Simulation summary

Crystal & Symmetry & Case & experiment & Method & Remark & Result \\
\hline
AlMgB4(1 0 0) surface & No. 71 & 4.6 Å film & - & r²SCAN & - & E_surf 2.75 J/m² \\
Nb3TaAs3P & No. 1 & - & - & PBE & - & average distance between Ta and its 6 nearest neighbours 2.611 angstrom \\
gray tin (Sn) & - & (1 1 0)-oriented surface, 4.7 Å film, hydrogen-capped & - & PBE & - & slab thickness between the outermost non-H nuclei 2.238 angstrom; closest contact distance among atoms other than hydrogen 2.828 angstrom \\
Ga2Al2N2AsP & P2 & neutral Ga-on-P antisite, 32-atom cell, from the pure elements & - & MACE-MPA-0 (machine-learned potential) & doubtful: it relaxed to a cell whose proportions differ from the given one's by over 8% & formation enthalpy 0.59 eV \\
AlScMgO4 & No. 160 & V_{Al}[0] center, 28-atom cell & - & PBE & - & net μ_spin per cell 3 μ_B; maximum spin magnetic moment on a single atom 0.428 μ_B \\
GaInPSb & No. 156 & V_{Ga}[0] center (site 3 of 3), 36-atom cell & - & PBE & doubtful: the moment doesn't fit the electron count, so bands are partly filled on this k-mesh & net μ_spin per cell 1.889 μ_B; maximum spin magnetic moment on a single atom 0.213 μ_B \\
V2Nb3TaN6 & No. 156 & - & - & WC & - & DOS near E_F (about ±0.4 eV) 0.175 states/eV per atom \\
YNaS2 & No. 166 & Sr_{Na} center, 1 in 7 & - & r²SCAN & - & ΔE_sub -0.77 eV \\
GaCo3HfTa & No. 187 & - & - & MACE-MPA-0 (machine-learned potential) & - & ΔH_f -0.35 eV atom⁻¹ \\
Ti2SrBaO6 & No. 160 & As_{O} center (6-fold site), 1 in 18 & - & PBEsol & - & ΔE_sub 7.59 eV \\
NbTiSi4 & No. 22 & V_{Ti}[0] center, 36-atom cell, from the pure elements & - & PW91 & doubtful: it includes the strain energy of another functional's geometry & formation enthalpy 3.77 eV \\
BiGaTe3 & C2/m & - & - & r²SCAN & - & DOS near E_F (about ±0.4 eV) 0.438 states/eV per atom \\
NbMg14Ca & No. 187 & Ca_{i}[0] center, 48-atom cell, from the pure elements & - & PET-MAD-S 1.6 (machine-learned potential) & - & formation enthalpy 1.14 eV \\
ordered In0.5Ga0.5Se & No. 164 & sheet, 3 layers & - & HSE06 & doubtful & conduction band minimum below the vacuum level 4.31 eV \\
LiAgNb2O6 & R3 & - & - & PBE & - & volume 12.7 Å³ per atom \\
WZ AlAs(11-20) surface & - & 6.1 Å film & bulk AlAs (zincblende, F-43m): smallest direct gap 3.0 eV & r²SCAN & - & calculated minimum direct band gap 1.642 eV \\
alpha-Gd(0001) surface & - & 5.8 Å film & work function 3.3 eV ((0001) face) & PBE & - & work function φ 3.36 eV \\
Fe2PtPd & I4/mmm & neutral Pt vacancy, 32-atom cell & - & PBEsol & - & mean radial shift ⟨Δr⟩ of the defect's first neighbours (negative if inward) -0.039 angstrom; maximum host-atom displacement Δr_max 0.072 angstrom \\
ordered Si1.5Ge1.5N4 & No. 5 & - & - & PBE & - & effective mass of electrons 0.34 m0 \\
Cd2SnTe3(1 0 0) surface & No. 139 & 8.8 Å film & - & PBE & - & conduction band minimum below the vacuum level 4.67 eV \\
CsCaBr3 & P63/mmc & (10-10) surface, 6.7 Å film & - & r²SCAN & - & mean nearest-neighbour distance 3.034 angstrom; distance between the top and bottom atomic planes of the slab 4.513 angstrom; shortest nearest-neighbor distance 2.874 angstrom \\
2H-WSe2 & P63/mmc & V substituting for W, 1 in 8 & - & LDA & doubtful & net μ_spin per cell 0.253 μ_B; maximum spin magnetic moment on a single atom 0.116 μ_B \\
2H-Si0.5Ge0.5 & - & - & - & PBE & doubtful & enthalpy of mixing ΔH_mix with respect to pure P63/mmc silicon and P63/mmc germanium 31.43 meV atom⁻¹ \\
Pb2GeSi3C6 & No. 157 & - & - & PBEsol & - & effective mass of electrons 0.41 m0 \\